Simulation summary

Formula; Space group; Theory; Shear modulus [GPa]; Young modulus [GPa]
TiNiAs; F-43m; r²SCAN; 61; 163